[CCSD(T) at the basis limit] the insertion of CF2 into H3Si-OCH3: ΔE‡ for insertion = 31.48 kJ/mol, net energy change from reactants to products = -135.21 kJ/mol
[CCSD(T) at the basis limit] insertion of SiFCl into the H3Si–SiH3 bond: ΔE‡ for insertion = 102.34 kJ/mol, net energy change from reactants to products = -126.32 kJ/mol, singlet–triplet gap of the inserting species = 267.97 kJ/mol
[CCSD(T) at the basis limit] insertion of Al(NH2) into the H3Si–SiH3 bond: ΔE‡ for insertion = 121.69 kJ/mol, net energy change from reactants to products = -96.83 kJ/mol, singlet–triplet gap of the inserting species = 251.27 kJ/mol
[MP2 (PySCF, basis: jul-cc-pV(5+d)Z)] insertion of AlH into the H3C–SiH3 bond: ΔE‡ for insertion = 122.17 kJ/mol